According to HSE06 on r²SCAN geometries, an H atom (neighbours Zn at 1.82 Å (which has 4 O), In at 1.93 Å (4 O); nearest O at 2.53 and 2.54 Å) at an O vacancy with one H 2.2 Å away (charge -1; as H on metal; the missing O was bonded to 1 In, 1 Ga and 2 Zn; the metals nearest to the vacant site are Ga at 1.7 Å, Zn at 1.8 Å, Zn at 2.3 Å, In at 2.4 Å and Zn at 2.9 Å) in amorphous InGaZnO4 (cooled at 3 K/ps) (remark: such values missed their lab check, which had only other elements; a learned potential made the glass; metals trap two of the electrons, and in HSE06 such forms are almost never as stable as charge +1) has a C_Q(²H) of -0.031 MHz and an asymmetry parameter η of the electric field gradient tensor of 0.83.

At the r2SCAN level, an H atom (of a hydroxyl; nearest O at 0.968 and 2.44 Å; its O has Ga at 1.92 Å (which has 5 O), In at 2.21 Å (6 O)) at interstitial H (charge -1; as a hydroxyl; nearest metals Ga at 2.4 Å, In at 2.8 Å, Zn at 2.9 Å, Zn at 3.0 Å and Ga at 3.6 Å) in amorphous In-Ga-Zn-O (In:Ga:Zn = 3:2:1) (remark: such values missed their lab check, which had only other elements; a learned potential made the glass; it may ionize in a larger cell; metals trap two of the electrons, and in HSE06 such forms are almost never as stable as charge +1; includes a lasting rearrangement of the glass) shows a C_Q(²H) of 0.291 MHz and an asymmetry parameter η of the electric field gradient tensor of 0.07.

According to r2SCAN, an H atom (neighbours Ga at 1.74 Å (which has 4 O), Ga at 1.77 Å (4 O); nearest O at 2.41 and 2.42 Å) at an O vacancy with two H 4.2 and 7.2 Å away (charge +2; as one H on metal and a hydroxyl; the missing O was bonded to 3 Ga; the metals nearest to the vacant site are Ga at 1.9 Å, Ga at 2.2 Å, Ga at 2.3 Å, Ga at 3.0 Å and Ga at 3.0 Å) in amorphous indium gallium oxide with an atomic In:Ga ratio of 1:5 (remark: such values missed their lab check, which had only other elements; a learned potential made the glass) has a C_Q(²H) of -0.040 MHz and an asymmetry parameter η of the electric field gradient tensor of 0.88.

At the HSE06 on r²SCAN geometries level, an H atom (neighbours In at 1.77 Å (which has 5 O); nearest O at 2.64 and 2.72 Å) at an O vacancy holding one H (charge -1; as H on metal; the missing O was bonded to 2 In, 1 Ga and 1 Zn; nearest metals Zn at 2.0 Å, In at 2.2 Å, In at 2.3 Å, Ga at 2.5 Å and Ga at 3.3 Å) in amorphous In-Ga-Zn-O (In:Ga:Zn = 4:1:1) (remark: such values missed their lab check, which had only other elements; a learned potential made the glass; it may ionize in a larger cell; metals trap two of the electrons, and in HSE06 such forms are almost never as stable as charge +1) shows a C_Q(²H) of 0.057 MHz and an asymmetry parameter η of the electric field gradient tensor of 0.01.

According to r2SCAN, an H atom (neighbours Zn at 1.59 Å (which has 3 O), Ga at 2.14 Å (4 O); nearest O at 2.42 and 2.49 Å) at interstitial H (charge -1; as H on metal; nearest metals Zn at 1.6 Å, Ga at 2.1 Å, Ga at 2.4 Å, Zn at 3.0 Å and Zn at 3.1 Å) in amorphous gallium zinc oxide with an atomic Ga:Zn ratio of 1:1 (remark: such values missed their lab check, which had only other elements; a learned potential made the glass; usually not the lowest form at this charge) has a C_Q(²H) of 0.069 MHz and an asymmetry parameter η of the electric field gradient tensor of 0.20.

At the LAK on r²SCAN geometries level, an H atom (of a hydroxyl; nearest O at 0.973 and 2.42 Å; its O has In at 2.21 Å (which has 6 O), In at 2.27 Å (5 O), In at 2.33 Å (5 O)) at interstitial H (charge -1; as a hydroxyl; nearest metals In at 2.6 Å, In at 2.6 Å, In at 2.8 Å, In at 2.9 Å and In at 3.3 Å) in amorphous indium gallium oxide with an atomic In:Ga ratio of 2:1 (remark: such values missed their lab check, which had only other elements; a learned potential made the glass; metals trap two of the electrons, and in HSE06 such forms are almost never as stable as charge +1) shows a C_Q(²H) of 0.278 MHz and an asymmetry parameter η of the electric field gradient tensor of 0.03.

According to r2SCAN, an H atom (of a hydroxyl; nearest O at 0.970 and 2.19 Å; its O has Zn at 2.04 Å (which has 4 O), Zn at 2.22 Å (5 O), In at 2.52 Å (6 O)) at interstitial H (charge +1; as a hydroxyl; nearest metals Zn at 2.4 Å, Ga at 2.6 Å, Zn at 2.6 Å, Zn at 2.7 Å and In at 2.8 Å) in amorphous In-Ga-Zn-O (In:Ga:Zn = 5:1:6) (remark: such values missed their lab check, which had only other elements; a learned potential made the glass) has a C_Q(²H) of 0.289 MHz and an asymmetry parameter η of the electric field gradient tensor of 0.02.

At the LAK on r²SCAN geometries level, an H atom (neighbours Ga at 1.57 Å (which has 3 O), In at 2.18 Å (3 O); nearest O at 2.73 and 2.74 Å) at an O vacancy holding one H (charge -1; as H on metal; the missing O was bonded to 1 In and 2 Ga; nearest metals Ga at 1.8 Å, In at 2.1 Å, Ga at 2.4 Å, In at 3.0 Å and Ga at 3.6 Å) in amorphous indium gallium oxide with an atomic In:Ga ratio of 1:2 (remark: such values missed their lab check, which had only other elements; a learned potential made the glass; it may ionize in a larger cell; metals trap two of the electrons, and in HSE06 such forms are almost never as stable as charge +1) shows a C_Q(²H) of 0.078 MHz and an asymmetry parameter η of the electric field gradient tensor of 0.17.